At the rev-vdW-DF2 level, the reaction Mo(N(CH3)2)* → Mo(CH3NCH2)* + H* on Mo(110) (remark: this method puts whole depositions too far uphill) shows a ΔEr (each adsorbed species calculated separately) of -0.77 eV.